Calculated properties

Calculations on rhombohedral In5Al2N3As4 (R3m, No. 160) with PET-OMat-S (machine-learned potential) yield a bulk modulus B0 of 71 GPa.

Calculations on a substitutional F impurity at the O site (next to 2 Hf and 1 Nb) in tetragonal hafnium niobium oxide (HfNbO4) (P-421m, No. 113) (substituted fraction x = 1/16) with SevenNet-l3i5 (machine-learned potential) yield a substitution energy E_sub of 0.27 eV.

With r²SCAN+rVV10, we obtain for the (11-20) surface of NaMgCuF6 (P312) (7.7 Å film) (remark: doubtful: the run may have ended in a false, metastable or unconverged electronic or spin state) a net magnetic moment μ of 0.07 μB/atom.

With r²SCAN, we obtain for a (10-10)-oriented surface of rhombohedral magnesium cyanamide (R-3m, No. 166) (4.7 Å thick) a surface formation energy of 1.58 J m⁻².